Calculated properties

- freestanding HfO$_2$ membrane with (100) faces and 6 cation layers, derived from the polar oIII polymorph (Pca2_1), polar axis along c, 1 O replaced by NH on each surface per 25 Å² cell: r2SCAN+rVV10 (remark: not checked against measurements) mean bond length in cation plane 1 from each surface, averaged over both sides 2.063 angstrom, mean bond length in cation plane 2 from each surface, averaged over both sides 2.112 angstrom, mean bond length in cation plane 3 from each surface, averaged over both sides 2.122 angstrom